Task: estimate the DLPNO-CCSD(T)/CBS//B3LYP-D4 plus ωB97M-V/SMD solvation result for H2O2/F⁻ oxidation of the Si-Si bond in the silicon cluster model SiH2(OH)-SiH3, in water (nonconcerted oxidation, 3 additional explicit H₂O, 1 M preformed etchant complex) (remark: this method missed its lab check; the change with temperature is unreliable).
Answer: log10 of the Eyring rate constant per bond (s⁻¹) at 80 °C and 1 M preassociated etchant 2.9

Q: What does B3LYP-D4/C-PCM with 12 explicit outer waters give for aqueous [TaO(C2H4NO2)(OH)3]⁻ (octahedral, singlet, ligand bound by 1 O on N and 1 carbonyl O, protonated at amide N; ligand, in any protonation state: acetohydroxamate)?
A: The mean bond length from Ta to the ligand's O on N is 2.129 Å, the average Ta–O_carbonyl distance is 2.316 Å, the d_avg(Ta=O) is 1.794 Å, the d_avg(Ta–OH) is 2.000 Å, the number of hydrogen bonds donated to outer-sphere water molecules is 4 and the H-bond count with outer waters (solute as acceptor) is 6.